When As4Te3 in R-3m (at 1.5 GPa) is calculated with HSE06+D3(BJ), the volume per atom is 23.4 Å^3/atom.
When PbS2Zn in No. 31 is calculated with SevenNet-l3i5 (machine-learned potential), the volume per atom is 25.6 Å^3/atom.